Formula, Symmetry, Functional, Remark, Calculated band gap [eV]
rhombohedral CdAlBiS, #160, B1WC, "doubtful: the run may have ended in a false, metastable or unconverged electronic or spin state", 0.00